Calculated properties

formula & case & functional & remark & result \\
\hline
amorphous oxide of Ga and Zn in the atomic ratio 1:2 & Zn atom (bonded to 3 O; to 4 O without the defect; 2.55 Å from the defect) at an O vacancy holding one H (charge +1; as H on metal; the missing O was bonded to 1 Ga and 2 Zn; nearest metals Ga at 1.8 Å, Zn at 1.9 Å, Zn at 2.6 Å, Zn at 3.4 Å and Ga at 3.4 Å) & HSE06 on r²SCAN geometries & such values missed their lab check; a learned potential made the glass & zinc-67 quadrupolar coupling C_Q 52.6 MHz \\
the reaction cyclo[CH2CHCHCH2CHCHCHCH]* → cyclo[CH2CHCHCHCHCHCHCH]* + H* on Rh(100) & - & r²SCAN+rVV10//rev-vdW-DF2 & the same calculation in rev-vdW-DF2 missed its lab check & activation barrier relative to the adsorbed reactant 0.58 eV; saddle-point energy with respect to the gaseous reactant -3.74 eV \\
wurtzite BeO with Mg on 25% of the cation sites & stress-free, one quasi-random Be36Mg12O48 cell, uniform polarization reversal through the layered hexagonal structure & DFT (PBEsol) & not checked against measurements & switching barrier E$_{b}$ 233.1 meV per formula unit; ΔE between final and initial polarization states, E$_{final}$ − E$_{initial}$, with dopants kept on their original sites 6.7 meV per formula unit \\
the aqueous cleavage of the Si-O bond of Si-OH at a corner of the cage Si4O6, whose other corners bear H (a cluster model of SiO2) by HF2⁻ & 3 further explicit waters, etchant at 1 mol/L, associative path & r²SCAN-D4/SMD//B3LYP-D4 & this method missed its lab check & activation free energy from the separated reactants to the first transition state (Si–F bond formation) at 25 °C 27.8 kJ/mol; relative Gibbs energy of intermediate 1 (adduct, 25 °C, separated reactants = 0) 0.5 kJ/mol; G(TS2) − G(separated reactants) at 25 °C (TS2: Si–F formation + 3 H transfers) 18.7 kJ/mol; ΔG of the second intermediate vs. separated reactants (adduct, 25 °C) -30.3 kJ/mol; free energy of the third transition state (Si-O bond breaking) with respect to the isolated reactants at 25 °C -0.7 kJ/mol \\